* (1 0 0) orthorhombic yttrium aluminum silicide Y2AlSi2 surface (space group Immm), d_slab = 8.1 Å: r2SCAN E_vac − E_F 3.65 eV
* monoclinic Ru5Rh intermetallic (space group C2/m), (1 0 0)-oriented surface, d_slab = 13.1 Å: r2SCAN E_vac − E_F 5.17 eV
* (1 0 0) monoclinic PtNiGeSi surface (space group P2_1), d_slab = 14.6 Å: PBE E_vac − E_F 4.66 eV
* Pb3SiC2, neutral missing silicon atom (v_{Si}) in a sheet, 24-atom simulation cell: PBEsol (remark: doubtful) E_vac − E_F 4.60 eV
* tetragonal IrRh2Sn intermetallic (space group I4/mmm), (1 0 0)-oriented surface, d_slab = 4.0 Å: r2SCAN E_vac − E_F 4.61 eV
* In, film with its surfaces parallel to the (10-11) planes, ca. 12 Å thick, outermost indium exchanged for antimony: PBE E_vac − E_F 4.50 eV
* (1 1 0) D03 Fe3Co surface (space group Fm-3m), d_slab = 4.0 Å: PBE E_vac − E_F 4.71 eV
* scandium indium nitride Sc2InN3, film with its surfaces parallel to the (001) planes, approx. thickness: 10 Å, orientation: {110} (parent cubic basis), substitution: Ga for outermost Sc: PBEsol E_vac − E_F 5.12 eV
* CoNi2 intermetallic, film with its surfaces parallel to the (0001) planes, approx. thickness: 12 Å, orientation: {111} (parent cubic basis), substitution: Pt for outermost Ni: PBEsol E_vac − E_F 5.30 eV
* Sn2GeTe4Se2, sheet: r2SCAN E_vac − E_F 5.41 eV
* YGa3 (space group P63/mmc), (0001) surface, 4.5 Å film: PBE E_vac − E_F 3.66 eV
* hexagonal Au2AgSn intermetallic (space group P-6m2), (11-20)-oriented surface, d_slab = 6.2 Å: LDA E_vac − E_F 4.74 eV
* titanium nitride TiN, (0 0 1)-oriented surface, d_slab = 6.4 Å: PBE E_vac − E_F 2.90 eV [expt.: TiN (Fm-3m): work function 4.7 eV]
* (1 0 0) orthorhombic NiGe surface, d_slab = 13.5 Å: PBE+rVV10L E_vac − E_F 4.65 eV
* tetragonal PbBi intermetallic (space group P4/mmm), (1 1 0)-oriented surface, d_slab = 10.0 Å: r2SCAN E_vac − E_F 3.72 eV
* niobium carbide Nb2C, film with its surfaces parallel to the (10-10) planes, ca. 8 Å thick, outermost niobium exchanged for tantalum: PBE E_vac − E_F 3.69 eV